{"compound": "(1 0 0) Hg₃S₂Se surface", "space_group": "I4̄m2", "system": "t_film = 4.2 Å", "method": "PBEsol", "surface formation energy [J/m^2]": 0.17}
{"compound": "NbWS2Se2", "space_group": "P3m1", "system": "Sb substituting for Se (next to 3 Nb), 25% Sb", "method": "PBE+D3(BJ)", "DOS near EF (about ±0.4 eV) [states/eV per atom]": 0.339}
{"compound": "(1 0 0) RuCS surface", "space_group": "Pmn2₁", "system": "t_film = 7.1 Å", "method": "PBE", "average nearest-neighbor distance ⟨dNN⟩ [angstrom]": 1.859, "distance between the top and bottom atomic planes of the slab [angstrom]": 6.515, "smallest interatomic separation [angstrom]": 1.743}
{"compound": "Zr₂Br₅Cl₃", "space_group": "P1", "method": "PET-MAD-S 1.6+D3(BJ) (machine-learned potential)", "volume per atom [Å³ per atom]": 30.6}